Simulation summary

Q: What does HSE give for the (110) surface of Au2Ag8Zn (space group C2/m) (7.8 Å film)?
A: The WF is 4.1 eV.

Q: What does LDA+SOC give for a (001) surface slab of Sc3Zr2Co2 (slab thickness of about 15 Å, surface indexed in the ordered cell)?
A: The WF is 2.9 eV.

Q: What does r2SCAN+SOC give for the (1 0 0) monoclinic Cu5Ge surface (space group C2/m, No. 12) (film 15.3 angstroms in thickness)?
A: The WF is 4.2 eV.

Task: estimate the GGA-PBEsol result for the (0001) surface of Fe3Ni (space group R-3m) (6.5 Å film).
Answer: WF 4.2 eV

Task: estimate the rev-vdW-DF2 result for a (100) surface slab of SrAg2GaS4 (about 10 Å thick, orientation given in the ordered crystal's axes, with tellurium in place of the outermost sulfur).
Answer: WF 5.6 eV

Task: estimate the rev-vdW-DF2 result for the (0 0 1) orthorhombic Hf6CuZn5 surface (space group Immm, No. 71) (film 13.8 angstroms in thickness).
Answer: WF 4.5 eV

Task: estimate the GGA-PBEsol result for the (11-20) surface of LuBiO2 (space group R-3m) (3.4 Å film).
Answer: WF 3.8 eV

Q: What does r²SCAN give for the (0 1 0) orthorhombic CaPtAl surface (space group Pbcm, No. 57) (film 7.5 angstroms in thickness)?
A: The WF is 3.2 eV.

Q: What does GGA-PBEsol give for the (101) surface of Mo2Ni (space group I4/mcm) (7.4 Å film)?
A: The WF is 4.7 eV.

Q: What does r2SCAN+D3(BJ) give for a 2D sheet of monoclinic Nb2RhS6 (space group C2/m, No. 12) (1L nanosheet) (remark: doubtful)?
A: The WF is 6.1 eV.

Q: What does HSE give for a (10-11) surface slab of RuRh (thickness ≈ 9 Å, indexed as {20-21} in the underlying hexagonal cell, Ni substituted for the outermost Rh)?
A: The WF is 4.7 eV.

Task: estimate the GGA-PBEsol result for a (001) surface slab of Ni3GeSi2 (~8 Å thick ({101} of the parent tetragonal lattice), outermost Ni replaced by Pd).
Answer: WF 4.6 eV

Task: estimate the HSE result for the (1 0 1) tetragonal Y3AgZn2 surface (space group P4/mmm, No. 123) (film 10.1 angstroms in thickness).
Answer: WF 3.3 eV

Task: estimate the vdW-DF3-opt1 result for the (1 1 0) tetragonal WRu2Zn surface (space group P4/mmm, No. 123) (film 4.3 angstroms in thickness).
Answer: WF 5.0 eV

Q: What does r²SCAN give for a (110) surface slab of Fe2CuAl3 (approximately 8 Å thick, with Mn on the outermost Cu sites) (remark: doubtful)?
A: The WF is 4.5 eV.

Task: estimate the HSE result for the (1 0 0) orthorhombic Ni3Al2 surface (space group Fdd2, No. 43) (film 6.3 angstroms in thickness) (remark: doubtful: the cells may differ in a second way, such as a distortion that only some of them made, so their differences needn't come from the stated change).
Answer: WF 4.8 eV